Simulation summary

With r²SCAN+rVV10, we obtain for hexagonal Ta3AlC2 (0001) on top of orthorhombic PtSi (100) a work of separation W_sep of 4.30 J/m2, a closest atomic contact across the interface of 2.44 Å and a contact potential difference (CPD) of -0.0189 eV. Calculations on Fm-3m KI(110) on Pnma Sb2Se3(100) with r²SCAN+rVV10 yield a work of separation W_sep of 0.191 J/m2, a closest atomic contact across the interface of 3.38 Å and an interface dipole (ID) of -0.247 eV. Calculations on CoZn3 (P63/mmc) with r2SCAN yield a V/N of 13 A^3/atom. With HSE06 with r²SCAN's spin-orbit shift, we obtain for a LaOBr/MoSe2 heterobilayer a calculated energy gap of MoSe2 of 1.79 eV and a calculated energy gap of LaOBr of 5.54 eV. With r²SCAN+rVV10, we obtain for Pm-3m LaB6(111) on Pm-3m ScAl3(111) a work of separation W_sep of 2.92 J/m2, a closest atomic contact across the interface of 2.32 Å and a contact potential difference (CPD) of -0.416 eV. With r²SCAN+rVV10, we obtain for the Cd (0001)/ML ZrSe3 junction (remark: the sheet didn't stay whole) an unrelaxed work of adhesion of 0.848 J/m2, a height of the monolayer above the substrate surface of 3.11 Å, a WF of the contact of 3.90 eV and a vacuum level with the sheet relative to that without it of 1.34 eV. Calculations on monoclinic Mg3P2O8 (011) on top of monoclinic In2Ge2O7 (110) with r²SCAN+rVV10 with HSE06 band edges yield a valence band lineup (Mg3P2O8 measured from In2Ge2O7) of 0.157 eV and a conduction band lineup (Mg3P2O8 measured from In2Ge2O7) of 3.52 eV. With HSE06 with spin–orbit coupling, we obtain for the ZnCdTe (31.25% Zn)/Zn0.3125Cd0.5Mg0.1875Se0.3125Te0.6875 heterojunction, (001) orientation, at the in-plane lattice constant of Zn0.3125Cd0.5Mg0.1875Se0.3125Te0.6875 a conduction band lineup (Zn0.3125Cd0.5Mg0.1875Se0.3125Te0.6875 measured from Zn0.3125Cd0.6875Te) of -0.160 eV, a valence band lineup (Zn0.3125Cd0.6875Te measured from Zn0.3125Cd0.5Mg0.1875Se0.3125Te0.6875) of 0.328 eV, a calculated energy gap of Zn0.3125Cd0.6875Te of 1.39 eV and a calculated energy gap of Zn0.3125Cd0.5Mg0.1875Se0.3125Te0.6875 of 1.55 eV. Calculations on trigonal SrMg2Sb2 (10-11) on top of zinc-blende AlSb (110) with r²SCAN+rVV10 yield a work of separation W_sep of 0.384 J/m2, a closest atomic contact across the interface of 2.77 Å and an interface dipole (ID) of -1.18 eV. Calculations on bilayer ThNI with r²SCAN+rVV10 (remark: this method failed a lab check: normal stiffness) yield a k_n of 31.7 GPa/nm. With r²SCAN+rVV10 with HSE06 band edges, we obtain for rock-salt KI (100) on top of tetragonal Zr3GeO8 (001) a valence band lineup (KI measured from Zr3GeO8) of 1.71 eV and a conduction band lineup (KI measured from Zr3GeO8) of 0.709 eV. Calculations on hexagonal TiB2 (0001) on wurtz-stannite Cu2MgSiS4 (010), fit 2 with r²SCAN+rVV10 with HSE06 band edges (remark: this method failed a lab check: a barrier's change between two metals on one substrate) yield a barrier height Φ_Bn of 1.58 eV and a barrier height Φ_Bp of 1.52 eV. With r²SCAN+rVV10, we obtain for hexagonal Hf (0001) on top of trigonal SrSb2O6 (11-20) (remark: this method failed a lab check: work of separation) a work of separation W_sep of 5.06 J/m2. With r²SCAN+rVV10 with HSE06 band edges, we obtain for a Mo0.75W0.25Se2/GeSe heterobilayer a conduction band lineup (Mo0.75W0.25Se2 measured from GeSe) of -0.557 eV. With r²SCAN+rVV10, we obtain for hexagonal Mg (0001) on top of monoclinic TaAs2 (20-1), fit 2 a work of separation W_sep of 1.98 J/m2, a closest atomic contact across the interface of 2.58 Å and a contact potential difference (CPD) of -1.29 eV. With r²SCAN+rVV10, we obtain for Im-3m Li(100) on Fd-3m ZrW2(100) a work of separation W_sep of 2.49 J/m2, a closest atomic contact across the interface of 2.71 Å and a contact potential difference (CPD) of -1.08 eV.